| Formula | Method | Remark | ΔrH(298 K) [eV] |
|---|---|---|---|
| Mo(s) growth from the gas-phase reactants MoCl₅ + 5 SiH(CH₃)₃ with 5 SiCl(CH₃)₃ and 5/2 H₂ as gaseous by-products | ωB97M(2) with measured sublimation enthalpies | the same calculation in ωB97M-V missed its lab check | -5.85 |
| reaction 1/2 [RhCl3]2(g) + 3/2 HCHO(g) → Rh(s) + 3/2 CO(g) + 3 HCl(g) | CCSD(T) with measured sublimation enthalpies | - | -2.53 |
| reaction 1/2 [RuF5]2(g) + 5/4 SiH4(g) → Ru(s) + 5/4 SiF4(g) + 5/2 H2(g) | ωB97M(2) with measured sublimation enthalpies | the same calculation in ωB97M-V missed its lab check | -11.17 |
| reaction Ir(CH2CHCHCH2)Cp(g) + 121/12 O2(g) → Ir(s) + 9 CO2(g) + 10/3 H2(g) + 13/6 H2O(g) | CCSD(T) with measured sublimation enthalpies | - | -44.99 |